Computed values

scandium zirconate (Sc4Zr3O12) [P1] | r2SCAN | avg. Bader vol. (Sc): 8.5 Å3 | avg. Bader vol. (Zr): 10.0 Å3 | avg. Bader vol. (O): 13.2 Å3
TaNbW [C2/m] | r2SCAN | avg. Bader vol. (Ta): 16.5 Å3 | avg. Bader vol. (Nb): 15.6 Å3 | avg. Bader vol. (W): 19.5 Å3
LaCu2Al4 [Pnma] | r2SCAN | avg. Bader vol. (La): 23.2 Å3 | avg. Bader vol. (Cu): 24.4 Å3 | avg. Bader vol. (Al): 13.1 Å3
cobalt(II) pyroarsenate (Co2As2O7) [P-1] | r2SCAN+U | avg. Bader vol. (Co): 9.8 Å3 | avg. Bader vol. (As): 7.3 Å3 | avg. Bader vol. (O): 13.7 Å3
Ca4As2Se [Fd-3m] | r2SCAN+rVV10 | avg. Bader vol. (Ca): 16.7 Å3 | avg. Bader vol. (As): 50.2 Å3 | avg. Bader vol. (Se): 59.9 Å3
ordered SrGe0.75Si0.25 [Pmm2] | r2SCAN | avg. Bader vol. (Sr): 21.5 Å3 | avg. Bader vol. (Ge): 35.7 Å3 | avg. Bader vol. (Si): 35.0 Å3
NaTl3Ga2I6 [C2/m] | r2SCAN+rVV10 | avg. Bader vol. (Na): 10.4 Å3 | avg. Bader vol. (Tl): 33.4 Å3 | avg. Bader vol. (Ga): 24.8 Å3 | avg. Bader vol. (I): 49.0 Å3
ordered Hf0.5Ti0.5Pt3 [P4/mmm] | r2SCAN | avg. Bader vol. (Hf): 11.3 Å3 | avg. Bader vol. (Ti): 8.9 Å3 | avg. Bader vol. (Pt): 17.4 Å3
FeRh6Ir [P4/mmm] | r2SCAN | avg. Bader vol. (Fe): 10.0 Å3 | avg. Bader vol. (Rh): 14.0 Å3 | avg. Bader vol. (Ir): 15.1 Å3
K2ZrAs2O6 [P-3m1] | r2SCAN | avg. Bader vol. (K): 18.5 Å3 | avg. Bader vol. (Zr): 10.2 Å3 | avg. Bader vol. (As): 21.6 Å3 | avg. Bader vol. (O): 15.8 Å3
C11H9Cl2N3O [P-1] | r2SCAN+rVV10 | avg. Bader vol. (C): 9.1 Å3 | avg. Bader vol. (H): 6.6 Å3 | avg. Bader vol. (O): 18.8 Å3 | avg. Bader vol. (N): 13.4 Å3 | avg. Bader vol. (Cl): 30.1 Å3
Ta4W3Ir [Pmmm] | r2SCAN | avg. Bader vol. (Ta): 14.1 Å3 | avg. Bader vol. (W): 18.6 Å3 | avg. Bader vol. (Ir): 20.9 Å3
MgFeIrO6 [P-31c] | r2SCAN+U | avg. Bader vol. (Mg): 4.3 Å3 | avg. Bader vol. (Fe): 7.7 Å3 | avg. Bader vol. (Ir): 10.0 Å3 | avg. Bader vol. (O): 11.8 Å3
Ru4Rh5 [I4/mmm] | r2SCAN | avg. Bader vol. (Ru): 13.3 Å3 | avg. Bader vol. (Rh): 13.9 Å3
cubic inverse perovskite Ca3SiO | r2SCAN | avg. Bader vol. (Ca): 14.1 Å3 | avg. Bader vol. (Si): 46.4 Å3 | avg. Bader vol. (O): 15.0 Å3
Ca3BiTe [Cmce] | r2SCAN+rVV10 | avg. Bader vol. (Ca): 16.6 Å3 | avg. Bader vol. (Bi): 58.9 Å3 | avg. Bader vol. (Te): 48.6 Å3
LaGe [Cmcm] | r2SCAN | avg. Bader vol. (La): 25.4 Å3 | avg. Bader vol. (Ge): 28.5 Å3
La2Ni4Sn3Ge [P-4m2] | r2SCAN | avg. Bader vol. (La): 22.0 Å3 | avg. Bader vol. (Ni): 16.2 Å3 | avg. Bader vol. (Sn): 22.4 Å3 | avg. Bader vol. (Ge): 19.6 Å3
NaUBrCl4 [C2/m] | r2SCAN+U | avg. Bader vol. (Na): 10.1 Å3 | avg. Bader vol. (U): 19.5 Å3 | avg. Bader vol. (Br): 40.3 Å3 | avg. Bader vol. (Cl): 36.5 Å3
TiCr [P63/mmc] | r2SCAN | avg. Bader vol. (Ti): 12.4 Å3 | avg. Bader vol. (Cr): 17.8 Å3
NaEuB12 [Fm-3m] | r2SCAN | avg. Bader vol. (Na): 8.9 Å3 | avg. Bader vol. (Eu): 17.6 Å3 | avg. Bader vol. (B): 9.7 Å3
Mn2Pt5Al [Pbam] | r2SCAN | avg. Bader vol. (Mn): 9.7 Å3 | avg. Bader vol. (Pt): 18.8 Å3 | avg. Bader vol. (Al): 4.9 Å3
BaNi2(AsO4)2 [R-3] | r2SCAN+U | avg. Bader vol. (Ba): 24.9 Å3 | avg. Bader vol. (Ni): 8.4 Å3 | avg. Bader vol. (As): 7.7 Å3 | avg. Bader vol. (O): 13.9 Å3
K3ThU2O9 [P3m1] | r2SCAN+U | avg. Bader vol. (K): 19.0 Å3 | avg. Bader vol. (Th): 18.0 Å3 | avg. Bader vol. (U): 14.8 Å3 | avg. Bader vol. (O): 16.1 Å3